1. Ga3PAs2, film with its surfaces parallel to the (010) planes, ~10 Å slab cut parallel to the {10-10} planes of the hexagonal parent structure: PBEsol+D3(BJ) ionization energy 4.9 eV